First-principles data

- the reaction CH3OH* → CH3* + OH* on Ru(10-15): optB88-vdW//rev-vdW-DF2 (remark: the same calculation in rev-vdW-DF2 missed its lab check; a lower path, on which other bonds change too, may exist) activation barrier from the adsorbed reactant 1.22 eV, energy of the transition state relative to the gas-phase reactant 0.18 eV
- the reaction Rh(C2H4)2* → Rh(C2H4)* + C2H4* on Si-terminated MnP-type RhSi(011) (axes b < a < c): r2SCAN+rVV10//rev-vdW-DF2 (remark: the same calculation in rev-vdW-DF2 missed its lab check) activation barrier from the adsorbed reactant 0.96 eV
- Al(C₂H₅)₃* dissociation to Al(C₂H₅)₂* and C₂H₅* on the Al-terminated θ-CuAl₂(001) surface at a precoverage of 6.2 C₂H₅ nm⁻², simulation cell of 1.46 nm² in the surface plane: optB88-vdW//rev-vdW-DF2 (remark: the same calculation in rev-vdW-DF2 missed its lab check on clean surfaces' barriers; the surface itself rearranges; the layer rearranges into a higher form than its reference, and a lower one may exist) activation barrier from the adsorbed reactant 2.44 eV, energy of the transition state relative to the gas-phase reactant 1.61 eV
- the reaction cyclo[CH2CH2CH2CHCH2CH2CHCH]* → cod* + H* on Cu(111), cod: 1,5-cyclooctadiene: rev-vdW-DF2 (remark: this method missed its lab check) activation barrier from the adsorbed reactant 0.62 eV
- SiF₂(CH₃)₂* → SiF₂CH₃* + CH₃* on Mo(110): optB88-vdW//rev-vdW-DF2 (remark: the same calculation in rev-vdW-DF2 missed its lab check; DFT didn't follow the whole path) activation barrier from the adsorbed reactant 0.73 eV, energy of the transition state relative to the gas-phase reactant 0.18 eV
- loss of one H atom from adsorbed CH₃N(C)CH₃ to the Rh(111) surface, leaving CH₃N(C)CH₂* and H*: optB88-vdW//rev-vdW-DF2 (remark: the same calculation in rev-vdW-DF2 missed its lab check) activation barrier from the adsorbed reactant 1.30 eV
- TaBr₂* + NH* formation from Ta(NH)Br₂* on the (101̄1) plane of ε-TaN with a terminating N layer: r2SCAN+rVV10//rev-vdW-DF2 (remark: the same calculation in rev-vdW-DF2 missed its lab check; the saddle has no imaginary mode on a rigid slab) activation barrier from the adsorbed reactant 1.13 eV
- the reaction SiH3Br* → SiH2Br* + H* on Si-terminated C54-TiSi2(111): r2SCAN+rVV10//rev-vdW-DF2 (remark: the same calculation in rev-vdW-DF2 missed its lab check; a pose with a barely broken bond is lower; the saddle is mainly another motion than the bond's breaking) activation barrier from the adsorbed reactant 0.05 eV
- reaction CO2* → CO* + O* on Al/Ni-terminated NiAl(110) precovered with 8.5 CO per nm², simulation cell of 0.94 nm² in the surface plane: RPBE//rev-vdW-DF2 (remark: the surface itself rearranges; the reactant is unbound in this method, so this means little) activation barrier from the adsorbed reactant 1.78 eV
- reaction BC* → B* + C* on Al/Rh-terminated RhAl(110): r2SCAN+rVV10//rev-vdW-DF2 (remark: the same calculation in rev-vdW-DF2 missed its lab check) activation barrier from the adsorbed reactant 1.54 eV
- elementary step SiH₃Cl* → SiH₂Cl* + H* on the Ni-terminated (100) surface of δ-Ni₂Si (axes b < a < c): RPBE//rev-vdW-DF2 (remark: it probably has a faster way to split) activation barrier from the adsorbed reactant 0.05 eV, energy of the transition state relative to the gas-phase reactant -1.02 eV
- Br atom transfer from adsorbed SiHBr to the Si-terminated Mo₃Si(110) surface, leaving SiH*: r2SCAN+rVV10//rev-vdW-DF2 (remark: the same calculation in rev-vdW-DF2 missed its lab check) activation barrier from the adsorbed reactant 0.35 eV
- the reaction CH2CH* → CH2C* + H* on Al/Sc-terminated Al3Sc(111): optB88-vdW//rev-vdW-DF2 (remark: the same calculation in rev-vdW-DF2 missed its lab check) activation barrier from the adsorbed reactant 1.03 eV
- chlorine loss from adsorbed MoOCl₄ (MoOCl₄* → MoOCl₃* + Cl*) on the Mo/Si-terminated (110) slab of tetragonal MoSi₂: optB88-vdW//rev-vdW-DF2 (remark: the same calculation in rev-vdW-DF2 missed its lab check; it probably has a faster way to split) activation barrier from the adsorbed reactant 0.11 eV, energy of the transition state relative to the gas-phase reactant -4.83 eV
- the reaction Al(C2H5)F* → Al(C2H5)* + F* on Al/Co-terminated CoAl(110): rev-vdW-DF2 (remark: this method missed its lab check) activation barrier from the adsorbed reactant 0.62 eV
- surface dissociation step CH₃CH₂CHC* + * → CH₃CHCHC* + H* on N/Ti-terminated TiN(100): r2SCAN+rVV10//rev-vdW-DF2 (remark: the same calculation in rev-vdW-DF2 missed its lab check) activation barrier from the adsorbed reactant 1.18 eV
- Ta(N(CH₃)₂)5* → Ta(N(CH₃)₂)4* + N(CH₃)₂* on the Si-terminated TaSi₂(101̄2) surface: r2SCAN+rVV10//rev-vdW-DF2 (remark: the same calculation in rev-vdW-DF2 missed its lab check) activation barrier from the adsorbed reactant 0.37 eV, energy of the transition state relative to the gas-phase reactant -0.65 eV
- the reaction Al(CH3CH(CH2)CH3)(CH2CHCH2)* → Al(CH3CH(CH2)CH3)* + CH2CHCH2* on Al/Ir-terminated IrAl(110): RPBE//rev-vdW-DF2 activation barrier from the adsorbed reactant 0.27 eV
- surface reaction MoO₂Cl(ads) → MoO₂(ads) + Cl(ads) on the Mo/N-terminated (001) plane of β-Mo₂N: optB88-vdW//rev-vdW-DF2 (remark: the same calculation in rev-vdW-DF2 missed its lab check) activation barrier from the adsorbed reactant 0.49 eV
- the reaction SiOC(CH3)(CHC(CH3)(O))* → acac* + Si* on Ni(111), acac: acetylacetonate: RPBE//rev-vdW-DF2 activation barrier from the adsorbed reactant 0.76 eV
- B–N bond cleavage in adsorbed BN, leaving B* and N*, on RuAl(100) with Al termination: RPBE//rev-vdW-DF2 activation barrier from the adsorbed reactant 2.14 eV
- H atom transfer from adsorbed CH₃C(CH)N to the Si-terminated CoSi₂(111) surface, leaving CH₂C(CH)N*: optB88-vdW//rev-vdW-DF2 (remark: the same calculation in rev-vdW-DF2 missed its lab check) activation barrier from the adsorbed reactant 1.23 eV
- elementary step CF* -> C* + F* on the Ir(111) surface: optB88-vdW//rev-vdW-DF2 (remark: the same calculation in rev-vdW-DF2 missed its lab check) activation barrier from the adsorbed reactant 1.55 eV
- the reaction BHN(C(CH3)(NCH(CH3)2))(CH(CH3)2)* → iPr-amd* + BH* on Co(0001), iPr-amd: N,N'-diisopropylacetamidinate: optB88-vdW//rev-vdW-DF2 (remark: the same calculation in rev-vdW-DF2 missed its lab check) activation barrier from the adsorbed reactant 1.17 eV